First-principles data

Crystal & Space group & System & Functional & Remark & Surface energy [J/m²] \\
\hline
monoclinic RuCo2Ni3Al6 & P2/m & (100) facet, slab thickness = 18.1 Å & MS-PBEl & doubtful: it includes the strain energy of another functional's geometry & 2.18 \\
monoclinic Y2NiSi2 & C2/m & (001) facet, slab thickness = 8.8 Å & hybrid DFT (HSE06) & doubtful: it includes the strain energy of another functional's geometry & 1.25 \\
orthorhombic LaTaN2O & Pbcm & (010) facet, slab thickness = 11.2 Å & SevenNet-l3i5 (machine-learned potential) & - & 1.18 \\
monoclinic Ca2Pt2In & C2/c & (010) facet, slab thickness = 5.6 Å & HISS & doubtful: it includes the strain energy of another functional's geometry & 0.92 \\
AuInSb & F-43m & (110) surface, 11.8 Å film & WC & - & 0.56 \\
monoclinic V2NiSi2 & C2/m & (001) facet, slab thickness = 15.2 Å & DFT (r2SCAN) & - & 2.59 \\
trigonal Pt3Pd2Zn4 & P-3m1 & (11-20) facet, slab thickness = 4.3 Å & r²SCAN+D3(BJ)-ATM & - & 1.67 \\
rhombohedral MgSc4PtCu2 & R-3m & (10-10) facet, slab thickness = 4.0 Å & DFT-PBEsol & - & 1.44 \\